Calculated properties

- Ni₂LaGe₂ (I4/mmm), (100) face, t_film = 8.3 Å: LDA density of states within about 0.2 eV of the Fermi level 0.642 states/eV per atom
- Ga₁₀InAlTe₁₀Se₂, atomically thin sheet: HSE (remark: doubtful) ionization potential 5.7 eV
- Al₂Ga₃P₂As₃ (R3m), (112̄0) face, t_film = 6.0 Å: PET-OMat-S (machine-learned potential) surface energy 0.7 J/m2
- ZrO₂ (zirconia) (Pnma), (010) face, t_film = 8.0 Å: HSE calculated band gap 5.9 eV [measured: bulk ZrO2 (phase not stated): band gap 5.7 eV (approximate)]